DFT results

When BeZnTe<sub>2</sub> (010) in Cm (6.2-Å-thick slab) is calculated with HISS (remark: doubtful: it includes the strain energy of another functional's geometry), the surface energy is 0.39 J/m².

When RhZnSb (110) in F-43m (12.8-Å-thick slab) is calculated with DFT-HSE06 (remark: doubtful: it includes the strain energy of another functional's geometry), the surface energy is 0.99 J/m².

When Mg<sub>5</sub>Pt<sub>3</sub> (101) in I4/mcm (4.7-Å-thick slab) is calculated with DFT-PBEsol, the surface energy is 1.17 J/m².

When the (311) surface of CaF2 in Fm-3m (6.5 Å film) is calculated with r2SCAN+rVV10, the surface energy is 1.16 J/m². As measured, CaF2 (fluorite, Fm-3m) has a surface energy of 0.45 J/m² (controlled cleavage).

When PdCrO<sub>4</sub> (100) in Cmmm (9.4-Å-thick slab) is calculated with r2SCAN+rVV10 (remark: doubtful: it includes the strain energy of another functional's geometry), the surface energy is 1.44 J/m².

When the (010) surface of Ca3Mg2In2 in Immm (10.0 Å film) is calculated with SevenNet-0 (machine-learned potential), the surface energy is 0.55 J/m².

We ran MACE-MPA-0 (machine-learned potential) on the (11-20) surface of Na2ScO6I in R-3 (8.2 Å film) and found that its surface energy is 1.15 J/m².

When TiCo<sub>2</sub>Al (100) in Imm2 (9.2-Å-thick slab) is calculated with DFT-PBEsol (remark: doubtful: a missing or small moment may come from starting with too little spin, or none), the surface energy is 2.67 J/m².

When L12 Pt<sub>3</sub>Sn (111) in Pm-3m (4.6-Å-thick slab) is calculated with r2SCAN+SOC, the surface energy is 1.38 J/m².

When Cs<sub>2</sub>AgCuO<sub>4</sub> (010) in Amm2 (7.8-Å-thick slab) is calculated with r2SCAN+rVV10 (remark: doubtful: it includes the strain energy of another functional's geometry), the surface energy is 0.29 J/m².

When the (10-10) surface of Ca2PbBr6 in P-31m (18.9 Å film) is calculated with DFT-r2SCAN, the surface energy is 0.36 J/m².

When Ta<sub>5</sub>Mo<sub>2</sub> (101) in I4/mmm (9.6-Å-thick slab) is calculated with DFT-HSE06 (remark: doubtful: it includes the strain energy of another functional's geometry), the surface energy is 3.00 J/m².

We ran HSE03 on YPdAl (001) in Pnma (11.5-Å-thick slab) (remark: doubtful: it includes the strain energy of another functional's geometry) and found that its surface energy is 1.51 J/m².

We ran DFT-r2SCAN on Pb<sub>3</sub>CdSeTe<sub>3</sub> (010) in Cm (4.4-Å-thick slab) and found that its surface energy is 0.18 J/m².

When chalcopyrite CuGaSe<sub>2</sub> (110) (5.9-Å-thick slab) is calculated with rSCAN (remark: doubtful: it includes the strain energy of another functional's geometry), the surface energy is 0.40 J/m².

We ran DFT-r2SCAN on Zr<sub>3</sub>IrRh<sub>2</sub>Zn<sub>3</sub> (10-10) in P-62m (6.3-Å-thick slab) and found that its surface energy is 1.97 J/m².

We ran PET-OMat-S (machine-learned potential) on ScHfRhZn (110) in P4mm (6.9-Å-thick slab) and found that its surface energy is 1.41 J/m².

When the (11-20) surface of La2AgIn3 in P3m1 (4.9 Å film) is calculated with r2SCAN+SOC (remark: doubtful: it includes the strain energy of another functional's geometry), the surface energy is 1.02 J/m².

We ran MACE-MPA-0 (machine-learned potential) on the (100) surface of CaO2 in Pna21 (7.0 Å film) and found that its surface energy is 1.29 J/m².

When TiPt<sub>3</sub> (100) in I4/mmm (5.8-Å-thick slab) is calculated with MEAM (force field), the surface energy is 2.83 J/m².

We ran DFT-PBEsol on CsHS (101) in I4/m (18.0-Å-thick slab) and found that its surface energy is 0.17 J/m².

When Mn<sub>3</sub>Sb<sub>2</sub> (10-11) in R-3m (9.0-Å-thick slab) is calculated with DFT-PBEsol (remark: doubtful: the cells may be in different spin or electronic states, so their differences needn't come from the stated change), the surface energy is 1.21 J/m².

We ran DFT-r2SCAN on BaFeP (100) in P4/nmm (5.7-Å-thick slab) and found that its surface energy is 0.78 J/m².

We ran DFT-PBEsol on Rb<sub>2</sub>PtTe<sub>2</sub> (100) in Immm (8.0-Å-thick slab) and found that its surface energy is 0.70 J/m².

We ran DFT-r2SCAN on MoPt<sub>3</sub>Cu<sub>2</sub> (101) in P4/mmm (10.7-Å-thick slab) and found that its surface energy is 2.19 J/m².

When the (11-20) surface of Al5As2Sb3 in R3m (4.2 Å film) is calculated with SOGGA (remark: doubtful: it includes the strain energy of another functional's geometry), the surface energy is 0.56 J/m².

We ran DFT-PBEsol on LaC<sub>8</sub> (10-11) in P6/mmm (6.3-Å-thick slab) and found that its surface energy is 1.59 J/m².

We ran SG4 on ordered CdS<sub>0.75</sub>Te<sub>0.25</sub> (11-20) in R3m (6.3-Å-thick slab) (remark: doubtful: it includes the strain energy of another functional's geometry) and found that its surface energy is 0.31 J/m².

When the (100) surface of SrMg2InSn in I4mm (4.7 Å film) is calculated with BEEF-vdW (remark: doubtful: it includes the strain energy of another functional's geometry), the surface energy is 0.73 J/m².

When ordered Cs<sub>0.4</sub>Li<sub>0.6</sub>Br (010) in C2/m (8.7-Å-thick slab) is calculated with SOGGA (remark: doubtful: it includes the strain energy of another functional's geometry), the surface energy is 0.15 J/m².

When orthorhombic PtSi (110) (7.6-Å-thick slab) is calculated with MACE-MPA-0 (machine-learned potential), the surface energy is 1.42 J/m².

When Co<sub>3</sub>Cu (11-20) in R-3m (3.7-Å-thick slab) is calculated with AM05 (remark: doubtful: it includes the strain energy of another functional's geometry), the surface energy is 2.94 J/m².